monoclinic YPd2Au8 (C2/m) was studied in WC (remark: doubtful: it includes the strain energy of another functional's geometry), where its ΔHf equals -0.3 eV per atom.

A neutral vacant Nb site (site 2 of 3) in orthorhombic TiNb5Mo6 (Immm) (relative to the pure elements, supercell of 24 atoms) was studied in MACE-MPA-0 (machine-learned potential), where its ΔEf equals 4.2 eV.

A (100) slab of orthorhombic PbCdSnTe3 (Imm2) (t_film = 4.4 Å) was studied in HSE, where its calculated E_gap equals 1.4 eV.

A (001) slab of orthorhombic Ag2PO4 (Fddd) (t_film = 14.8 Å) was studied in HSEsol, where its D(E) averaged from about 0.2 eV below to about 0.2 eV above EF equals 0.317 states/eV per atom.

Within r²SCAN, a neutral H interstitial defect in tetragonal TaRuRh2 (P4/mmm) (relative to the pure elements, supercell of 32 atoms) is found to have a ΔEf of -0.2 eV.

Within HSE06+D3(BJ), In4Ga2Te3Se3 (Cm) is found to have a calculated widest gap in the density of states around EF of 0.891 eV and a calculated highest occupied to lowest unoccupied eigenvalue gap of 0.891 eV.

orthorhombic W7Ag (Cmmm) was studied in r2SCAN+rVV10+SOC, where its D(E) averaged from about 0.2 eV below to about 0.2 eV above EF equals 0.431 states/eV per atom.

Within GGA-PBEsol, tetragonal Pd2CoNiSn8 (I4/mmm) is found to have a cell volume per atom of 21 A^3/atom.

Within r²SCAN, rhombohedral MgTiN2 (R-3m) is found to have a calculated E_gap of 0.6 eV.

Experimentally, bulk HgSe (F-43m) has a band gap of 0.0 eV (zero-gap material). Within r²SCAN, a (100) slab of orthorhombic mercury(II) selenide (HgSe) (Pmmn) (t_film = 4.3 Å) is found to have a calculated smallest valence-to-conduction band gap at the same k-point of 1.580 eV.

tetragonal Pd4Au4Ag (I4/mmm) was studied in HSE, where its calculated E_gap equals 0.0 eV.

Within DFT-LDA, a sheet of La2SnI2 (P-3m1) (1 layer) is found to have a conduction band minimum below the vacuum level of 4.6 eV.

Within SG4, a neutral Sb-on-Ga antisite (site 4 of 4) in In4Ga4As3Sb5 (P1) (32-atom cell) is found to have a calculated highest occupied to lowest unoccupied eigenvalue gap of 0.081 eV.

A two-dimensional structure of trigonal ZrSn2S6 (P-31m) (3 monolayers) was studied in DFT-LDA, where its cleavage energy equals 0.2 J/m2.

Within rev-vdW-DF2, Ta3NbSeS11 (Pm) is found to have a cell volume per atom of 19 A^3/atom.

Within r²SCAN, a neutral vacant Al site (site 1 of 6) in monoclinic ScGaAl6N8 (Pm) (relative to the pure elements, supercell of 32 atoms) (remark: doubtful: the cell, or its vacuum, may be too small for this result) is found to have a ΔEf of 8.7 eV.

Within PET-MAD-S 1.6+D3(BJ) (machine-learned potential), orthorhombic Sn3GeS4Se4 (P222) is found to have a highest Γ-point phonon frequency of the simulation cell of 390.9 cm^-1 and a mixing energy relative to SnSSe and GeSSe in the Pccm structure of 7.735 meV atom⁻¹.

Within vdW-DF2, tetragonal CsKTaBr4I2 (I-4m2) is found to have a D(E) averaged from about 0.4 eV below to about 0.4 eV above EF of 0.784 states/eV per atom.

Within MACE-MPA-0 (machine-learned potential), a (110) slab of tetragonal TaRh4Al5 (P4/mmm) (t_film = 4.2 Å) is found to have a surface formation energy of 1.9 J/m2.

A (001) slab of γ-manganese(IV) oxide (C2/m) (t_film = 19.6 Å) was studied in HSE (remark: not the ground state), where its mean distance to the closest neighbouring atom equals 1.858 Å, its slab thickness between the outermost nuclei equals 19.57 Å and its minimum nearest-neighbour distance equals 1.801 Å.

A substitutional N impurity at the O site in orthorhombic RbAgO2 (Pmmm) (1 in every 16 substituted) was studied in optB86b-vdW (remark: doubtful: it includes the strain energy of another functional's geometry), where its substitutional energy equals 3.7 eV.

Within HSE, orthorhombic V2IrRh5 (Amm2) is found to have a D(E) averaged from about 0.4 eV below to about 0.4 eV above EF of 0.448 states/eV per atom, a G_VRH of 157.0 GPa, a Hill Young's modulus EH of 402.6 GPa, a highest Γ-point phonon frequency of the simulation cell of 273.6 cm^-1, a Poisson's ratio νH in the Hill approximation of 0.282 and a longitudinal wave speed cL in a polycrystal of 6.386 km s⁻¹.

Within TASK, monoclinic AlB3N2P2 (Cm) is found to have an onset of the high-absorption region (α ≥ 10/μm) of 3.005 eV, a R at 589 nm of 20.21 %, a real refractive index (589 nm) of 2.634, an optical extinction coefficient at a wavelength of 589 nm of 0.000, a real refractive index (193 nm) of 2.556 and an optical extinction coefficient at a wavelength of 193 nm of 1.248.

Within GGA-PBEsol, Cd3Zn2Se2Te3 (R3m) is found to have a B0 of 49 GPa.

A (100) slab of orthorhombic BaSrMgAs2 (Cmc21) (t_film = 9.0 Å) was studied in r²SCAN, where its valence band maximum below the vacuum level equals 3.5 eV.

hexagonal Ca2Cu3Ga (P63/mmc) was studied in HISS, where its D(E) averaged from about 0.4 eV below to about 0.4 eV above EF equals 0.319 states/eV per atom.

orthorhombic AgAl3AsPTe2 (I212121) was studied in r²SCAN, where its CBM effective mass equals 0.39 m0.

Within PET-OMat-S (machine-learned potential), orthorhombic SrMg5In6 (Cmmm) (remark: doubtful: it relaxed to a cell whose proportions differ from the given one's by over 8%) is found to have a lowest optical phonon frequency at Γ (imaginary shown as negative) of 44.94 cm^-1.

Within r2SCAN+rVV10, a substitutional K impurity at the Ba site in tetragonal Ba2SrMgO (P4/mmm) (1 in every 12 substituted) is found to have a D(E) averaged from about 0.4 eV below to about 0.4 eV above EF of 0.721 states/eV per atom.

A substitutional Ni impurity at the Mn site (next to 2 Ir and 10 Mn) in hexagonal Mn5Ir (P-62m) (1 in every 30 substituted) was studied in HSE, where its D(E) averaged from about 0.4 eV below to about 0.4 eV above EF equals 0.775 states/eV per atom.

A sheet of SnAsSe3 (R3m) (2 layers) was studied in r2SCAN+D3(BJ), where its D(E) averaged from about 0.2 eV below to about 0.2 eV above EF equals 0.489 states/eV per atom.

Within r²SCAN, Hf3TiNb2CoSb2 (Amm2) is found to have an average distance from Nb to its 13 nearest neighbors of 3.127 Å.